Simulation summary

PBEsol predicts that the band of the Si-H stretch of SiH bonded to Ge and two Si (one mode per cell) at the reacting site before the step SiH2Cl2(g) → SiH2Cl* + Cl* (at two bonded surface atoms (bare Ge and bare Ge)) on otherwise H-covered Si(110) (1.3 nm² cell) has a harmonic wavenumber of 2061 cm-1.

r2SCAN gives the H<sub>i</sub>–As<sub>Si</sub> center in quartz (SiO<sub>2</sub>) (P3<sub>2</sub>21) (charge 0, C1 symmetry, local vibrational mode: the 3rd highest of 4, in a phonon gap) (remark: its lab check passed, but had no case like this) a harmonic wavenumber of 920 cm-1 and a harmonic wavenumber (D in place of the defect's H) of 916 cm-1.